Simulation summary

We ran GGA-PBEsol on IrPtAg2 in Pmm2, orthorhombic (remark: doubtful: it includes the strain energy of another functional's geometry) and found that its energy of mixing ΔE_mix (reference states: IrAg and PtAg, both in space group P-6m2) is 23.04 meV/atom.